DFT results

HfZr2CN2 [P3m1], neutral H interstitial defect (H_i), 24-atom cell, from the pure elements
functional: GGA-PBE
formation energy: 1.40 eV

CuAl7 [C2/m], neutral missing Cu atom (VCu), 32-atom cell, Al-rich
functional: GGA-PBEsol
formation energy: 0.74 eV

TiGeSi [Fdd2], (100) surface plane, 3.7 Å film
functional: GGA-PBEsol
work function: 3.98 eV

InAl4P3As2 [R3m]
functional: GGA-PBE
formation energy: -0.48 eV per atom

Al3PAs2 [I-4m2]
functional: HSE06@PBE
calculated smallest direct gap: 2.524 eV

Bi2Te3 [R-3m], freestanding sheet, 1 layer
functional: r2SCAN+D4
remark: doubtful: it includes the strain energy of another functional's geometry
formation energy: -0.22 eV per atom

SnSi [Pmma], (100) surface plane, 6.3 Å film, hydrogen-capped
functional: DFT-LDA
ionization energy: 4.70 eV

Ni4GeSi [Pmn21]
functional: GGA-PBEsol
lattice constant a: 3.741 Å
lattice constant b: 4.996 Å
lattice constant c: 7.088 Å
density: 8.410 g/cm³
mean distance to the nearest neighbour: 2.324 Å
shortest distance between two atoms: 2.299 Å

Sc4InN5 [C2/m]
functional: GGA-PBEsol
hole mass (harmonic mean over directions): 0.511 m_e
shear modulus (Hill average): 140.6 GPa
Young's modulus (Hill average): 343.4 GPa
Poisson's ratio (Hill average): 0.221
longitudinal speed of sound in a polycrystal: 8.626 km/s

Co2PtTiAl4 [Amm2]
functional: GGA-PBE
volume: 13.6 Å³ per atom

Sc3InN4 [P21/m], (010) surface plane, 6.5 Å film
functional: GGA-PBE
calculated smallest direct gap: 0.936 eV

Sc3AlN4 [R-3m], (11-20) surface plane, 6.2 Å film
functional: GGA-PBEsol
calculated band gap: 1.03 eV

Ti2SiGe [Pmn21], (100) surface, 3.7 Å film
functional: rSCAN
remark: doubtful: it includes the strain energy of another functional's geometry
surface energy: 1.77 J/m²

ZrTi4N5 [Immm]
functional: MACE-MPA-0 (machine-learned potential)
shear modulus (Hill average): 139.2 GPa
Young's modulus (Hill average): 351.3 GPa
Poisson's ratio (Hill average): 0.262
longitudinal speed of sound in a polycrystal: 8.658 km/s
transverse speed of sound in a polycrystal: 4.915 km/s
elastic Debye temperature: 751.0 K

HfZrTiN3 [P3m1], neutral Zr-on-Ti antisite (ZrTi), 24-atom cell, from the pure elements
functional: r²SCAN
formation energy: 0.06 eV

In3GaAl2N6 [P3m1], neutral H interstitial defect (H_i), 36-atom cell
functional: r²SCAN
calculated widest gap near the Fermi level: 0.378 eV
calculated gap between filled and empty levels: 0.000 eV